Calculated properties

Task: estimate the r²SCAN+D3(BJ)-ATM result for monoclinic RbAgAu₂Se₂ in C2/m, #12.
Answer: electron band mass 0.35 m_0

Q: What does r²SCAN+D3(BJ) give for tetragonal ordered Mg₀.₅Zn₀.₅S in I4̄2d, #122?
A: The largest normal-mode wavenumber at the simulation cell's Brillouin-zone center is 365.3 cm^-1.

Q: What does PBEsol+D3(BJ) give for monoclinic CuC₄N₂H₄Cl₂ in C2/m, #12 (under 6 GPa)?
A: The highest spin magnetic moment among all atomic sites is 0.517 μ_B.

Q: What does DFT-PBEsol give for orthorhombic La₃SbBi₂ in Immm, #71?
A: The volume per atom is 34.7 Å3/atom.

Task: estimate the HSE06+BSE result for AgBC4N4 in P-43m (-3% uniaxial strain along [001]).
Answer: lowest direct exciton binding energy 1.815 eV, energy of the lowest optically active exciton 4.176 eV and refractive index at 589 nm including excitonic effects 1.681

Task: estimate the PET-OMat-S (machine-learned potential) result for CaZnTe2 in P-31m (remark: doubtful: the cell and its end members may not have kept one structure).
Answer: enthalpy of mixing ΔH_mix from the P63/mmc end members CaTe and ZnTe 79.37 meV per atom

Q: What does DFT-PBEsol give for tetragonal Al₂BAs₃ in I4̄m2, #119 (-1.5% (001) biaxial strain)?
A: The volume per atom is 19.3 Å3/atom.

Task: estimate the DFT-HSE06 result for hexagonal ScAuO₂ in P6₃/mmc, #194 (+1% (0001) biaxial strain).
Answer: calculated smallest direct gap 3.036 eV